{"formula": "MgZn2Te3", "sg": "Cc", "case": "start: r²SCAN", "xc": "GW (G0W0 from r2SCAN)", "calculated band-gap energy [eV]": 2.9}
{"formula": "Bi6TeO12", "sg": "R-3", "xc": "HSE06", "calculated band-gap energy [eV]": 3.5}
{"formula": "AgK2P", "sg": "Cmcm", "xc": "an optimally tuned hybrid with spin-orbit coupling", "calculated band-gap energy [eV]": 2.1}
{"formula": "K3OBr", "sg": "Pm-3m", "xc": "HSE06", "calculated band-gap energy [eV]": 2.1}